Computed values

r2SCAN meta-GGA gives Au1 Li3 O3 [No. 136] (at 300 K) a lattice thermal conductivity of 6.5 W/m·K, an isotope-pure lattice thermal conductivity (LTC) of 6.5 W/m·K, a lattice thermal conductivity κ_L for 100 nm grains of 3.3 W/m·K, a phonon thermal diffusivity of 2.2 mm²/s, a C_V per unit volume of 2.89 MJ/(m³ K) and a heat-capacity-weighted anharmonic linewidth (% of frequency) of 4.0.
r2SCAN meta-GGA predicts that As1 K1 Mo1 O6 [No. 62] (at 300 K) has a lattice thermal conductivity of 1.7 W/m·K, an isotope-pure lattice thermal conductivity (LTC) of 1.7 W/m·K, a lattice thermal conductivity κ_L for 100 nm grains of 1.5 W/m·K, a phonon thermal diffusivity of 0.75 mm²/s, a C_V per unit volume of 2.21 MJ/(m³ K) and a heat-capacity-weighted anharmonic linewidth (% of frequency) of 3.7.